* Mg1 Y5 in No. 187, lattice fixed to that of Ca₅Mg: DFT-PBEsol density of states within about 0.2 eV of the Fermi energy 2.095 states/eV per atom, Drude plasma energy ħω_p averaged over directions 1.981 eV, free-carrier plasma energy in the ab plane 2.097 eV, Drude plasma frequency for light polarized along c 1.727 eV, direction-averaged ρλ 21.90 10⁻¹⁶ Ω m², ρλ perpendicular to the c-axis 20.32 10⁻¹⁶ Ω m²
* Cd2HgZnS4 in R3m: DFT-r2SCAN ΔE_f -0.66 eV/atom
* SrMgAu2Sn in I-4m2: DFT-HSE06 calculated bandgap energy 0.00 eV
* GaAl4As5 in Imm2: DFT-PBEsol (remark: without LO-TO splitting) highest phonon wavenumber at q = 0 (without LO–TO splitting) 361 1/cm
* As4 Mg1 W1 Zn2 in No. 121: MACE-MPA-0 (machine-learned potential) (remark: without LO-TO splitting) highest phonon wavenumber at q = 0 (without LO–TO splitting) 252 1/cm
* Mg2 P1 Rb2 Sb1 in No. 99: DFT-HSE06 calculated E_g (direct) 1.882 eV
* Ge3 O8 Si1 in No. 47: DFT-HSE06 calculated bandgap energy 4.42 eV
* Cd1 Mg2 Se5 Zn2 in No. 119: MACE-MPA-0 (machine-learned potential) G_VRH 18.65 GPa, polycrystalline Young's modulus (Hill) 49.49 GPa, single-crystal elastic constant C11 79.28 GPa, single-crystal elastic constant C12 22.41 GPa, single-crystal elastic constant C13 40.58 GPa, single-crystal elastic constant C33 63.07 GPa